Simulation summary

According to optPBE-vdW, a (11-20) slab of Co3 Ru1 [P-6m2] (slab thickness = 6.4 Å) has a magnetic moment of 1.3 Bohr magnetons per atom. At the r2SCAN+D3(BJ)-ATM level, a (001) slab of Mg4 O5 V1 [I4/m] (slab thickness = 8.5 Å) (remark: not the ground state) shows an IP of 1.8 eV. According to PBEsol+U, a (100) slab of Cl2 H2 Mn1 O1 [Pnma] (slab thickness = 4.4 Å) has an IP of 6.1 eV. At the GGA-PBEsol level, Fe1 Ni4 Pd2 Pt1 [Pmmm] shows a lattice parameter a of 3.571 Å, a length of lattice vector b of 3.708 Å and a unit cell dimension c of 7.408 Å.